Calculated properties

[r2SCAN with HSE06 band edges] tetragonal NaI3O8 [P-4]: n-type pinning energy below the conduction band minimum = 2.17 eV